Simulation summary

* orthorhombic Ga4InAlCu2La2 in Pmm2, No. 25: HISS+SOC average DOS within approximately ±0.2 eV of the Fermi level 0.217 states/eV per atom
* CrCo2PdN in P4/mmm, +1.6% uniaxial strain along [001]: DFT (r2SCAN) unit-cell parameter a 3.779 Å, density ρ 8.445 g cm⁻³, avg. NN distance rNN 2.068 Å, average strain perpendicular to the loading direction -0.434 %